harmonic transition-state theory on rev-vdW-DF2 gives the reaction Mo((CH3)3CN)2(N(CH3)2)2* → Mo((CH3)3CN)2(N(CH3)2)* + N(CH3)2* on Si-terminated tetragonal MoSi2(112) precovered with 2.4 N(CH3)2 per nm² (in-plane cell area 1.65 nm²) (remark: this method missed its lab check on clean surfaces' barriers; the surface itself rearranges; the layer rearranges into a higher form than its reference, and a lower one may exist; may be too fast, as any rise to the separated fragments isn't counted) a lg(k_fwd/s⁻¹) at 200 °C of 2.4, a lg(k_fwd/s⁻¹) at 300 °C of 4.1, a lg(k_fwd/s⁻¹) at 400 °C of 5.3 and a log10 of the unblocked reaction probability per gas-surface encounter at 300 °C (no blocking by the layer) of -1.6.
r²SCAN+rVV10 gives a free-standing (0001) film of hexagonal La2O3, space group P-3m1, 8 cation layers thick (hkl relative to a 3.9 Å × 3.9 Å × 6.1 Å cell, unpassivated) (remark: not checked against measurements) a cation sublattice layer spacing L1–L2 (L1 at the surface, both faces averaged) of 2.988 angstrom, a cation sublattice layer spacing L2–L3 (L1 at the surface, both faces averaged) of 3.098 angstrom, a cation sublattice layer spacing L3–L4 (L1 at the surface, both faces averaged) of 2.985 angstrom and a cation sublattice layer spacing L4–L5 (L1 at the surface, both faces averaged) of 3.097 angstrom.
harmonic transition-state theory on RPBE//rev-vdW-DF2 predicts that the surface reaction IrF6* → IrF5* + F* over IrSi(011), Si-terminated, axes b < a < c, with a preadsorbed Cl density of 7.6 per nm² (in-plane cell area 1.57 nm²) (remark: the barrier may be too high, as the path starts above the reactants' lowest state; the layer rearranges into a higher form than its reference, and a lower one may exist; any barrier to entering the layer is left out; the saddle is mainly another motion than the bond's breaking; may be too fast, as any rise to the separated fragments isn't counted) has a log10 of the unblocked reaction probability per gas-surface encounter at 300 °C (no blocking by the layer) of -4.0.
DFT-HSE06 gives N on O's site in MgO (space group Fm-3m) (net spin 1 μB at charge +2 and 2 μB at charge +1) (remark: one charge is never the lowest (negative U)) a total mass-weighted distortion ΔQ (+2/+1) of 4.81 amu^½ Å and a max. atomic displacement, +2/+1 of 0.76 angstrom.
DFT-PBEsol gives randomly placed Y atoms on Si sites in YSi (space group No. 63) (c = 6.2/100 per lattice site, or 12% relative to Si sites only) a typical Si–Si nearest-neighbor distance of 2.48 angstrom, a typical interatomic distance from silicon to the closest yttrium atom of 2.89 angstrom and a typical Y–Y nearest-neighbor distance of 3.25 angstrom.
PBEsol on HSE06 geometries predicts that B_Si–Si_Hf in hafnon (HfSiO4) (charge -2, spin 1/2, about Cs symmetry, nucleus: Hf with 8 O at 2.10 to 2.32 Å, 3.34 Å from the atom with the most spin, mean of 2 alike) (remark: the isotropic part lacks core polarization) has an isotropic hyperfine coupling constant of ¹⁷⁷Hf of -1.63 MHz and an axial part (A∥ − A_iso)/2 of the ¹⁷⁷Hf hyperfine tensor of -0.14 MHz.
DFT-r2SCAN predicts that Na_In in bixbyite In2O3 (space group No. 206) (charge -2, S6 symmetry, atom: the defect's Na, with 6 O as neighbours) has an ω_E (stiffest axis, all other atoms clamped) of 265 cm⁻¹, a single-atom vibrational frequency along the axis of intermediate stiffness with all other atoms frozen of 264 cm⁻¹ and a ν̃_E (softest axis, all other atoms fixed) of 192 cm⁻¹.
DFT-r2SCAN gives P_i in InP (net charge +3 e) (remark: such values missed their lab check, which had only other elements; one k-point can split like atoms by about 0.3 eV) an initial-state P 2p core-level shift ΔE_B with respect to the perfect crystal for the atom at 0.0 Å from the defect centre of 3.20 eV, a P 2p binding-energy shift from the defect-free crystal in the initial-state approximation (average of 4 atoms 2.4 Å from the defect center) of 1.29 eV, an In 3d binding-energy shift from the defect-free crystal in the initial-state approximation (average of 6 atoms 3.2 Å from the defect center) of 0.92 eV, a P 2p binding-energy shift from the defect-free crystal in the initial-state approximation (average of 5 atoms 5.0 Å from the defect center) of 0.64 eV and an In 3d binding-energy shift from the defect-free crystal in the initial-state approximation (average of 3 atoms 5.2 Å from the defect center) of 0.96 eV.
r²SCAN on HSE06 geometries gives Mg_B–Mg_B in cubic BN (charge 0, spin 1, about C2v symmetry, nucleus: B with 4 N at 1.47 to 1.59 Å, 1.47 Å from the atom with the most spin, mean of 2 alike) (remark: probably depends on the cell's size) a net unpaired spin inside the atomic Voronoi polyhedron of -0.006 electrons.
TASK on r²SCAN+rVV10 geometries predicts that hexagonal 2H-WSe2 (P63/mmc) with W sites 3.12% occupied by Re (5.0×10²⁰ dopants/cm³) (bulk, neutral dopants in a periodic supercell, pristine r2SCAN+rVV10 lattice constants, C2v site symmetry, SOC neglected) (remark: not checked against measurements; another form is close in energy, and other methods may prefer it) has an energy of the conduction valley at 0.25 of the way from K to H relative to the band edge in the undoped host of 0.096 eV, a doping-induced change in the separation from the CB minimum of the conduction valley at 0.25 of the way from K to H of 0.013 eV, an E_VBM − E_v(K) in the undoped host of 0.222 eV and a Δ depth of the K valence valley below the valence band edge, doped vs. undoped of -0.014 eV.
RPBE on rescaled rev-vdW-DF2 geometries gives migration of the C atom deeper into Ru at its (10-11) surface (1.5 C nm⁻², initial state: lowest-energy site ≤ 2.15 Å deep, final state: lowest-energy site 2.15–4.3 Å deep) (remark: not checked against measurements; not the effective barrier, as the route passes a lower minimum that would trap the atom) an E_TS − E_IS without zero-point energy of 1.91 eV.
RPBE//rev-vdW-DF2 predicts that the reaction Ir(CH2CHCH2)3* → Ir(CH2CHCH2)2(CH2CHCH)* + H* on Ir(211) precovered with 7.7 CO per nm² (1.82 nm² cell) (remark: any barrier to entering the layer is left out) has an E_TS relative to the gas-phase reactant of 2.48 eV.